First-principles data

Cd1 Se1 (No. 216), under uniaxial tension along [110], all other stress components relaxed | r2SCAN | d$_{min}$(Cd–Se) at peak stress (neighbor pairs of the unstrained lattice) 2.65 angstrom | largest separation of initially neighbouring cadmium and selenium atoms at the highest stress reached 2.78 angstrom